formula	space group	system	theory	remark	result
Ag10PtAu intermetallic	Fmmm, no. 69	-	SOGGA	-	density of states within about 0.4 eV of the Fermi energy 0.277 states/eV per atom
ordered CsSnTe2.5S0.5	P1, no. 1	-	DFT (PBEsol)	-	E_form -0.50 eV per atom
BaPdZnAl intermetallic	R3m, no. 160	-	PET-OMat-S (machine-learned potential)	-	bulk modulus B_0 48 GPa
As1 Br1 Zn2	I-42d, no. 122	-	DFT (r2SCAN)	-	cell volume per atom 24.9 A^3/atom
CoNi2Cu3Sn6 intermetallic	R-3, no. 148	-	HISS	-	cell volume per atom 17.5 A^3/atom
Pt2AuAg3	P4/mmm	at 3 GPa	DFT (LDA)	-	cell volume per atom 15.4 A^3/atom
Nb2PtPd3 intermetallic	Pmm2, no. 25	-	optB88-vdW	-	cell volume per atom 15.9 A^3/atom
Ba2CuZnO4 (barium copper zinc oxide)	P4/mmm, no. 123	-	hybrid DFT (HSE06)	-	calculated band gap 0.00 eV
Al2 As1 Cu1 Te2	I-4m2, no. 119	-	TASK	-	hole effective mass m_h* harmonically averaged over directions 0.412 m0
BaLaN4 (barium lanthanum nitride)	C2, no. 5	-	DFT (r2SCAN)	-	electrical resistivity at 300 K 25.3 μΩ-cm
Al2 Ga1 N2 P1	Cm, no. 8	+2.4% (100) biaxial strain	DFT (PBEsol)	without LO-TO splitting	ω_max(Γ) 654 cm^-1
TiV4Mo3 intermetallic	P4/mmm, no. 123	-	DFT (PBEsol)	-	bulk modulus B_0 213 GPa